DFT results

Al(N(CH3)3) adsorbed on Al-terminated Ni2Al3(10-11); rev-vdW-DF2; shortest bond from adsorbate Al to surface Al 2.60 angstrom; d_Al–N of the adsorbed species 2.10 angstrom; d_C–N of the adsorbed species 1.48 angstrom
atomic Al adsorbed on Al/Ir-terminated IrAl(110) precovered with 9.8 Al per nm², 1.02 nm² cell; rev-vdW-DF2 (remark: the search may have missed a lower arrangement of the layer); shortest bond from adsorbate Al to surface Al 2.66 angstrom; shortest Al–Ir bond length between adsorbate and surface 3.12 angstrom